Calculated properties

crystal  symmetry  theory  result
Sc3Zn2In3  P-62m  r2SCAN meta-GGA  interband ε2 (3 eV) 14; interband ε2 (5 eV) 8.2
ScNiIn<sub>5</sub>  No. 123  r2SCAN meta-GGA  interband ε2 (3 eV) 19; interband ε2 (5 eV) 8.0
Sr<sub>5</sub>In<sub>2</sub>  No. 72  r2SCAN meta-GGA  interband ε2 (0.5 eV) 30; interband ε2 (0.75 eV) 31; interband ε2 (1 eV) 28; interband ε2 (1.25 eV) 24; interband ε2 (1.5 eV) 28; interband ε2 (2 eV) 14
Sc2IrAg  Fm-3m  r2SCAN meta-GGA  interband ε2 (0.5 eV) 43; interband ε2 (0.75 eV) 42; interband ε2 (1 eV) 34; interband ε2 (1.25 eV) 20; interband ε2 (1.5 eV) 11; interband ε2 (2 eV) 12
MgAg<sub>4</sub>Au<sub>4</sub>  No. 139  r2SCAN meta-GGA  interband ε2 (0.5 eV) 71; interband ε2 (0.75 eV) 50; interband ε2 (1 eV) 23; interband ε2 (1.25 eV) 11; interband ε2 (1.5 eV) 6.6; interband ε2 (2 eV) 3.4
Zr6SnSb  Amm2  r2SCAN meta-GGA  interband ε2 (0.5 eV) 65; interband ε2 (0.75 eV) 49; interband ε2 (1 eV) 43; interband ε2 (1.25 eV) 30; interband ε2 (1.5 eV) 25; interband ε2 (2 eV) 23
MnFe<sub>4</sub>IrSi<sub>2</sub>  No. 115  r2SCAN meta-GGA  interband ε2 (0.5 eV) 51; interband ε2 (0.75 eV) 31; interband ε2 (1 eV) 23; interband ε2 (1.25 eV) 24; interband ε2 (1.5 eV) 24; interband ε2 (2 eV) 21
La<sub>2</sub>PdPt<sub>3</sub>Ga<sub>4</sub>  No. 115  r2SCAN meta-GGA  interband ε2 (0.5 eV) 78; interband ε2 (0.75 eV) 55; interband ε2 (1 eV) 46; interband ε2 (1.25 eV) 24; interband ε2 (1.5 eV) 16; interband ε2 (2 eV) 12
Sc<sub>3</sub>Ru<sub>3</sub>GeAs<sub>2</sub>  No. 189  r2SCAN meta-GGA  interband ε2 (0.5 eV) 6.6; interband ε2 (0.75 eV) 9.1; interband ε2 (1 eV) 9.6; interband ε2 (1.25 eV) 13; interband ε2 (1.5 eV) 20; interband ε2 (2 eV) 19
CaIn<sub>5</sub>  No. 65  r2SCAN meta-GGA  interband ε2 (0.5 eV) 102; interband ε2 (0.75 eV) 89; interband ε2 (1 eV) 87; interband ε2 (1.25 eV) 65; interband ε2 (1.5 eV) 45; interband ε2 (2 eV) 21
Ca<sub>8</sub>AuIn<sub>2</sub>  No. 12  r2SCAN meta-GGA  interband ε2 (0.5 eV) 45; interband ε2 (0.75 eV) 39; interband ε2 (1 eV) 35; interband ε2 (1.25 eV) 27; interband ε2 (1.5 eV) 21; interband ε2 (2 eV) 11
La<sub>2</sub>PdAu  No. 11  r2SCAN meta-GGA  interband ε2 (0.5 eV) 48; interband ε2 (0.75 eV) 28; interband ε2 (1 eV) 24; interband ε2 (1.25 eV) 21; interband ε2 (1.5 eV) 17; interband ε2 (2 eV) 11
Hf<sub>2</sub>AlSn<sub>3</sub>  No. 38  r2SCAN meta-GGA  interband ε2 (0.5 eV) 41; interband ε2 (0.75 eV) 36; interband ε2 (1 eV) 28; interband ε2 (1.25 eV) 28; interband ε2 (1.5 eV) 26; interband ε2 (2 eV) 25
Pa<sub>3</sub>Ru<sub>2</sub>RhGa<sub>3</sub>  No. 189  r2SCAN meta-GGA  interband ε2 (3 eV) 22; interband ε2 (5 eV) 11
MgPtAu<sub>2</sub>  No. 123  r2SCAN meta-GGA  interband ε2 (3 eV) 9.7; interband ε2 (5 eV) 5.3
Sr2Nb5O9  P4/mmm  r2SCAN meta-GGA  interband ε2 (0.5 eV) 1.6; interband ε2 (0.75 eV) 8.3; interband ε2 (1 eV) 13; interband ε2 (1.25 eV) 12; interband ε2 (1.5 eV) 12; interband ε2 (2 eV) 7.5
Mg2Ir5GaSi2  P4/mbm  r2SCAN meta-GGA  interband ε2 (3 eV) 10; interband ε2 (5 eV) 7.2
YNiP<sub>2</sub>  No. 129  r2SCAN meta-GGA  interband ε2 (0.5 eV) 104; interband ε2 (0.75 eV) 67; interband ε2 (1 eV) 40; interband ε2 (1.25 eV) 21; interband ε2 (1.5 eV) 14; interband ε2 (2 eV) 14
ScHfB4  Immm  r2SCAN meta-GGA  interband ε2 (0.5 eV) 11; interband ε2 (0.75 eV) 18; interband ε2 (1 eV) 8.9; interband ε2 (1.25 eV) 3.9; interband ε2 (1.5 eV) 3.4; interband ε2 (2 eV) 9.6
Hf<sub>3</sub>Al<sub>4</sub>C<sub>6</sub>  No. 166  r2SCAN meta-GGA  interband ε2 (0.5 eV) 11; interband ε2 (0.75 eV) 5.0; interband ε2 (1 eV) 8.8; interband ε2 (1.25 eV) 12; interband ε2 (1.5 eV) 16; interband ε2 (2 eV) 7.2
ScCu<sub>4</sub>Ga  No. 216  r2SCAN meta-GGA  interband ε2 (3 eV) 14; interband ε2 (5 eV) 7.8
Y8PtIn2  C2/m  r2SCAN meta-GGA  interband ε2 (0.5 eV) 56; interband ε2 (0.75 eV) 41; interband ε2 (1 eV) 36; interband ε2 (1.25 eV) 28; interband ε2 (1.5 eV) 25; interband ε2 (2 eV) 16
CaLa<sub>6</sub>In<sub>5</sub>  No. 71  r2SCAN meta-GGA  interband ε2 (0.5 eV) 53; interband ε2 (0.75 eV) 45; interband ε2 (1 eV) 39; interband ε2 (1.25 eV) 33; interband ε2 (1.5 eV) 29; interband ε2 (2 eV) 21
Pd<sub>6</sub>BiSb  No. 123  r2SCAN meta-GGA  interband ε2 (0.5 eV) 38; interband ε2 (0.75 eV) 23; interband ε2 (1 eV) 20; interband ε2 (1.25 eV) 20; interband ε2 (1.5 eV) 27; interband ε2 (2 eV) 33